First-principles data

r2SCAN predicts that Ti(N₃)Cl₃ in Cm has an electronic part of the relative permittivity (εel) of 3.98.
HSE06 predicts that BiAlWO₆ in P312 has an electronic part of the relative permittivity (εel) of 5.09, a min ω_opt(Γ) of -114 cm⁻¹ and a highest zone-centre vibrational frequency including the LO shift of 833 cm⁻¹.
r2SCAN predicts that RbTe₄ in P2₁/c has an electronic part of the relative permittivity (εel) of 13.56.
r2SCAN gives SrUON2 in P4/mmm an electronic part of the relative permittivity (εel) of 8.81, a lowest optical phonon frequency of 39 cm⁻¹, a highest zone-centre vibrational frequency including the LO shift of 802 cm⁻¹ and a frequency of Sr vibrating in phase with its periodic images of 85 cm⁻¹.
r2SCAN gives CsBaSb in Pnma an electronic part of the relative permittivity (εel) of 6.37.
r2SCAN gives ordered InI₀.₅Br₀.₅ in Amm2 an electronic part of the relative permittivity (εel) of 8.41.
r2SCAN gives AgScS₂ in R3m an electronic part of the relative permittivity (εel) of 7.53.
r2SCAN predicts that NaInO₂ in R-3m has an electronic part of the relative permittivity (εel) of 3.57, a min ω_opt(Γ) of 151 cm⁻¹ and a highest zone-centre vibrational frequency including the LO shift of 551 cm⁻¹.
r2SCAN gives Tl₂Ac₂SnTe₅ in Cm an electronic part of the relative permittivity (εel) of 9.81.
r2SCAN predicts that LuOI in P4/nmm has an electronic part of the relative permittivity (εel) of 4.61.
HSE06 predicts that NaI₂O₄F₃ in C2/m has an electronic part of the relative permittivity (εel) of 2.65, a min ω_opt(Γ) of 45 cm⁻¹, a highest zone-centre vibrational frequency including the LO shift of 928 cm⁻¹, a Δn(0) of 2.58 and a wavenumber of the lowest infrared-active vibration of 78 cm⁻¹.
r2SCAN gives LiBiS₂ in Pnma an electronic part of the relative permittivity (εel) of 6.72, a min ω_opt(Γ) of 15 cm⁻¹, a highest zone-centre vibrational frequency including the LO shift of 426 cm⁻¹ and an average polar-mode frequency ⟨ω⟩ of 108 cm⁻¹.
r2SCAN predicts that Zn₂Si₂O₃(PO₄)₂ in C2 has an electronic part of the relative permittivity (εel) of 2.36, a min ω_opt(Γ) of 27 cm⁻¹ and a highest zone-centre vibrational frequency including the LO shift of 1248 cm⁻¹.
r2SCAN gives Nd3GaO6 in Cmc21 an electronic part of the relative permittivity (εel) of 4.00, a min ω_opt(Γ) of 70 cm⁻¹, a highest zone-centre vibrational frequency including the LO shift of 658 cm⁻¹ and an average polar-mode frequency ⟨ω⟩ of 222 cm⁻¹.
r2SCAN predicts that CaNH in R3m has an electronic part of the relative permittivity (εel) of 4.43, a min ω_opt(Γ) of 216 cm⁻¹, a highest zone-centre vibrational frequency including the LO shift of 3338 cm⁻¹ and an average polar-mode frequency ⟨ω⟩ of 220 cm⁻¹.
PBE predicts that CaNb₂O₆ in C2/m has an electronic part of the relative permittivity (εel) of 4.18, a min ω_opt(Γ) of 136 cm⁻¹, a highest zone-centre vibrational frequency including the LO shift of 867 cm⁻¹ and a total width of the hyperbolic bands of 592 cm⁻¹.
r2SCAN gives Mg₃WO₆ in R3 an electronic part of the relative permittivity (εel) of 3.84, a min ω_opt(Γ) of 192 cm⁻¹ and a highest zone-centre vibrational frequency including the LO shift of 831 cm⁻¹.
r2SCAN predicts that WOCl₃ in Imm2 has an electronic part of the relative permittivity (εel) of 4.87.
PBEsol predicts that NaZr₂N₃ in Immm has an electronic part of the relative permittivity (εel) of 10.20, a min ω_opt(Γ) of 154 cm⁻¹, a highest zone-centre vibrational frequency including the LO shift of 626 cm⁻¹ and an average polar-mode frequency ⟨ω⟩ of 186 cm⁻¹.
r2SCAN predicts that NaSi3BO8 in P-1 has an electronic part of the relative permittivity (εel) of 2.46, a lowest optical phonon frequency of 84 cm⁻¹, a highest zone-centre vibrational frequency including the LO shift of 1252 cm⁻¹ and an inverse effective dielectric constant (1/ε∞ − 1/ε_0) of 0.233.
r2SCAN predicts that Ra₂BaF₆ in P-3m1 has an electronic part of the relative permittivity (εel) of 2.29, a lowest optical phonon frequency of 44 cm⁻¹ and a highest phonon frequency of 325 cm⁻¹.
r2SCAN gives Bi2O2(TeO3) in Cmc21 an electronic part of the relative permittivity (εel) of 5.73.
r2SCAN predicts that NaOH·H₂O in Cc has an electronic part of the relative permittivity (εel) of 2.15, a min ω_opt(Γ) of 128 cm⁻¹, a highest zone-centre vibrational frequency including the LO shift of 3762 cm⁻¹ and an average polar-mode frequency ⟨ω⟩ of 234 cm⁻¹.
HSE06 gives NaCaBi in P4/nmm an electronic part of the relative permittivity (εel) of 7.60, a min ω_opt(Γ) of -39 cm⁻¹ and a highest zone-centre vibrational frequency including the LO shift of 203 cm⁻¹.
r2SCAN predicts that BiO(IO3) in Pca21 has an electronic part of the relative permittivity (εel) of 5.34.
r2SCAN predicts that ZnInGaO₄ in R3m has an electronic part of the relative permittivity (εel) of 4.06. When ZnInGaO4 (phase not stated) is measured, the electronic permittivity is 3.6.
r2SCAN gives inverse spinel Mg₂SnO₄ in Imma an electronic part of the relative permittivity (εel) of 3.24, a min ω_opt(Γ) of 123 cm⁻¹ and a highest zone-centre vibrational frequency including the LO shift of 724 cm⁻¹.
r2SCAN gives NaAuF₄ in I4/mcm an electronic part of the relative permittivity (εel) of 2.48, a lowest optical phonon frequency of 59 cm⁻¹, a highest zone-centre vibrational frequency including the LO shift of 626 cm⁻¹ and a frequency of Na vibrating in phase with its periodic images of 169 cm⁻¹.
r2SCAN predicts that NaLaSe2 in R-3m has an electronic part of the relative permittivity (εel) of 5.37.
r2SCAN predicts that cubic perovskite NaMgF₃ has an electronic part of the relative permittivity (εel) of 1.88.
r2SCAN gives ZrSnF6 in Fm-3m an electronic part of the relative permittivity (εel) of 2.31, a min ω_opt(Γ) of -13 cm⁻¹ and a highest zone-centre vibrational frequency including the LO shift of 605 cm⁻¹.
r2SCAN predicts that K₂LiTlF₆ in Fm-3m has an electronic part of the relative permittivity (εel) of 2.25, a min ω_opt(Γ) of -56 cm⁻¹ and a highest zone-centre vibrational frequency including the LO shift of 502 cm⁻¹.